DFT results

- Zn2SiO4-V (space group Imma), Cd substituting for Zn (site 2 of 3), 1 in 8: HSE (remark: doubtful: it includes the strain energy of another functional's geometry) ΔE_sub 1.18 eV
- CaY2HfP4 (space group P2/m), Hf_Y (q = 0) defect (site 1 of 2), 32-atom cell, from the pure elements: HSE (remark: doubtful: it includes the strain energy of another functional's geometry) formation enthalpy 1.31 eV
- BiTeSe4 (space group P2/m), sheet, 4 layers: DFT-LDA density of states within about 0.2 eV of the Fermi energy 0.439 states/eV per atom
- HgAl2SeTe3 (space group P1), v_Al (q = 0) defect (site 1 of 2), 35-atom cell: revTPSS total magnetic moment per cell 1 Bohr magnetons, largest single-site spin moment (m_max) 0.291 Bohr magnetons
- SrO3 (space group Aea2), (100) surface, 8.8 Å film: r2SCAN+D3(BJ) E_surf 0.66 J m-2
- BeZnSe2 (space group P-4m2), I substituting for Se, 1 in 16: PET-OMat-S (machine-learned potential) ΔE_sub 1.74 eV
- ScAgPtO4 (space group Imma), v_O (q = 0) defect (next to 1 Ag, 2 Pt and 1 Sc), 28-atom cell: r²SCAN mean outward displacement of first-shell atoms from the defect site -0.267 Å, largest atomic shift in the host crystal 1.078 Å
- Ga3AlSe2S2 (space group P3m1), v_Al (q = 0) defect, 32-atom cell: r2SCAN+D3(BJ) mean outward displacement of first-shell atoms from the defect site 0.036 Å, largest atomic shift in the host crystal 0.707 Å
- Ba3Ag2 (space group R-3), Ca_Ba defect (14-fold site), 1 in 18: HSE ΔE_sub -0.18 eV
- Th3P4-type La3Se4, I_Se defect, 1 in 16: HSE density of states within about 0.4 eV of the Fermi energy 0.538 states/eV per atom
- Cs2RuF2I2Br2 (space group Fmmm): optB88-vdW total magnetic moment per atom 0.22 μ_B/atom
- Sc2S (space group P63mc), Cl_S defect, 1 in 8: r²SCAN ΔE_sub 1.36 eV
- Cs3RbCd2Pb2 (space group Pm), neutral Pb vacancy (site 2 of 2), 32-atom cell, from the pure elements: PET-OMat-S+D3(BJ) (machine-learned potential) formation enthalpy 1.18 eV
- H6Cd2SeSBr6 (space group P1): rev-vdW-DF2 crystallographic density Dx 3.656 g/cm³, average nearest-neighbor distance 1.954 Å, a-axis length 7.680 Å, b 7.823 Å, unit-cell edge length c 7.948 Å, average distance from S to its 3 nearest neighbors 1.410 Å
- (010)-oriented Ta3W2Mo2 surface (space group P-1), 11.9 Å film: HSE calculated electronic band gap 0.00 eV
- MoRh2 (space group P21/m): r2SCAN+SOC density of states within about 0.4 eV of the Fermi energy 0.752 states/eV per atom
- (11-20)-oriented RbMgCrF6 surface (space group P312), 7.8 Å film: PBEsol+U largest single-site spin moment (m_max) 2.813 Bohr magnetons
- ZrNbCo4 (space group F-43m): TM density of states within about 0.4 eV of the Fermi energy 1.473 states/eV per atom, spin polarisation of the electronic states near the Fermi level -19.53 %, largest single-site spin moment (m_max) 0.543 Bohr magnetons
- YScCu (space group P4/nmm), Cu_Sc (q = 0) defect, 24-atom cell, from the pure elements: r2SCAN+SOC (remark: doubtful: it includes the strain energy of another functional's geometry) formation enthalpy 0.78 eV
- Tl2SiSe3 (space group P-1), I_Se defect (site 3 of 3), 5.56% I: r²SCAN a-axis length 7.020 Å, b 7.098 Å, unit-cell edge length c 8.930 Å, ΔV/V (per-atom volumes) 2.983 %
- AuCuInSn3 (space group P3m1), Bi_Sn defect (site 4 of 6), 1 in 18: r²SCAN ΔE_sub 0.21 eV
- MoRuNi (space group P21/m): GGA-PBEsol (remark: without LO-TO splitting) highest Γ-point phonon frequency 262 cm⁻¹
- (11-20)-oriented SnHgS2 surface (space group P-3m1), 5.4 Å film: GGA-PBEsol ionization energy 5.48 eV
- (010)-oriented Ba5SnS6 surface (space group C2/m), 6.6 Å film: GGA-PBEsol CBM depth below vacuum 2.08 eV